| Compound | Symmetry | System | Functional | Result |
|---|---|---|---|---|
| As2Ga3In2Sb3 | Imm2 | (100) surface, 8.6 Å film | vdW-DF-cx | electron affinity (EA) 4.00 eV |
| Fe2Co3Pd3 | P-4m2 | neutral B interstitial, 32-atom cell | r²SCAN | maximum atomic displacement in the host lattice 0.127 Å |